| Formula | Symmetry | Case | Theory | Remark | Result |
|---|---|---|---|---|---|
| cobalt monosilicide | P213, #198 | freestanding 0.62-nm-thick (110)-oriented thin film, N = 12 layers, Si-terminated both sides, cleaved 0.58 Å above the next mixed Co/Si layer, N coverage 3.7 nm⁻² (ordered, top face only) | DFT (r2SCAN) | magnetic here, unlike the bulk, perhaps spuriously; the adsorbed layer is unstable against desorbing as molecules | height of N above the film's highest atom 0.34 Å; shortest distance from adsorbed N to Si 1.81 Å; shortest distance from adsorbed N to Co 1.98 Å |
| platinum | Fm-3m, #225 | freestanding 0.68-nm-thick (111)-oriented thin film, 3-atomic-layer slab, ordered N adsorption on the top side at a coverage of 7.5 × 10¹⁴ atoms/cm² | DFT (PBEsol) | the adsorbed layer is unstable against desorbing as molecules | height of N above the film's highest atom 1.06 Å; shortest distance from adsorbed N to Pt 1.93 Å |